Crystal & System & Method & Remark & Result \\
\hline
a-TiO$_2$ with an OH site density of 4.1 sites/nm² & reaction O-[C4H12NSi]* + Ti(NMe2)4 → O-Ti(NMe2)3* + [C4H12NSi]NMe2* (Ti(NMe2)4 = tetrakis(dimethylamido)titanium) at a full inhibitor layer of bis(dimethylamino)dimethylsilane (bound by SiMe2(NMe2)2 + H* → SiC4H12N* + C2H7N; 2.0 per nm²), 1.46 nm² cell, gas at 10 Pa & transition-state theory on HSE06-D3(BJ)//r2SCAN+rVV10 & not checked against measurements; from a constrained structure, not a true saddle; one patch of a glass that a learned potential made; the product can fall back, so it assumes a further step that takes 1 s; the true top may be higher; with estimated vibrations & log10 of the net turnover frequency in s⁻¹ at 150 °C, neglecting competing reactions -16.1; log10 of the net turnover frequency in s⁻¹ at 250 °C, neglecting competing reactions -16.6; log10 of the net turnover frequency in s⁻¹ at 350 °C, neglecting competing reactions -17.0 \\
a-HfO$_2$ with an OH site density of 6.7 sites/nm² & reaction HfCp2Cl2 → Hf(C5H5)2Cl* + Cl* (HfCp2Cl2 = dichlorobis(cyclopentadienyl)hafnium), 1.19 nm² cell, gas at 10 Pa & transition-state theory on rev-vdW-DF2//r2SCAN+rVV10 & this method missed its lab check on sticking probabilities; a lower path may exist; one patch of a glass that a learned potential made; the product can fall back, so it assumes a further step that takes 1 s & log10 of the net turnover frequency in s⁻¹ at 150 °C, neglecting competing reactions -2.8; log10 of the net turnover frequency in s⁻¹ at 250 °C, neglecting competing reactions -5.1; log10 of the net turnover frequency in s⁻¹ at 350 °C, neglecting competing reactions -6.7; log10 of the net turnover frequency in s⁻¹ at 450 °C, neglecting competing reactions -7.8 \\
clean W(110) & reaction Hf(MeCp)2Me(OMe) → C14H19HfO* + H* (by C-H scission; Hf(MeCp)2Me(OMe) = methoxo(methyl)bis(methylcyclopentadienyl)hafnium) at a full inhibitor layer of bis(dimethylamino)dimethylsilane (bound by SiMe2(NMe2)2 → SiC4H12N* + C2H6N*; 1.3 per nm²), 1.48 nm² cell, gas at 10 Pa & transition-state theory on rev-vdW-DF2//r2SCAN+rVV10 & not checked against measurements; assumes that the H is carried off; the inhibitors move aside, over an unknown barrier; with estimated vibrations & log10 of the net turnover frequency in s⁻¹ at 150 °C, neglecting competing reactions -9.8; log10 of the net turnover frequency in s⁻¹ at 250 °C, neglecting competing reactions -8.8; log10 of the net turnover frequency in s⁻¹ at 350 °C, neglecting competing reactions -8.0 \\
clean Ru(0001) & reaction Hf(OtBu)4 → Hf(OtBu)3* + OtBu* (Hf(OtBu)4 = tetrakis(tert-butoxo)hafnium) at a full inhibitor layer of butanethiol (bound by BuSH → C4H9S* + ½ H2; 5.7 per nm²), less one molecule per cell,, 1.57 nm² cell, gas at 10 Pa & transition-state theory on rev-vdW-DF2//r2SCAN+rVV10 & not checked against measurements; from a constrained structure, not a true saddle; the final products' energy is unknown; the inhibitors move aside, over an unknown barrier; with estimated vibrations & log10 of the net turnover frequency in s⁻¹ at 150 °C, neglecting competing reactions -80.5; log10 of the net turnover frequency in s⁻¹ at 250 °C, neglecting competing reactions -66.2; log10 of the net turnover frequency in s⁻¹ at 350 °C, neglecting competing reactions -56.4 \\